Computed values

AgAl3 in Pmmn
functional: HSE06
calculated band gap: 0.00 eV

Cu3KO2 in P-3m1
functional: HSE06
calculated band gap: 2.75 eV

BiI2LaO2 in P4mm
functional: PBEsol
calculated band gap: 1.57 eV

CsK2OI in P4/mmm
functional: PBEsol
calculated band gap: 0.47 eV

LaNRh2Si2 in I4/mmm, ε_biax = +4.5% in the (100) plane, all other strains zero
functional: OFR2
calculated band gap: 0.00 eV

Sc6AlGaN2 in Fm-3m
functional: rSCAN
calculated band gap: 0.00 eV

GaInS4Sr in P4/nbm
functional: HSE06
calculated band gap: 3.38 eV

MgPd3 in I4/mmm
functional: HSE12s
calculated band gap: 0.00 eV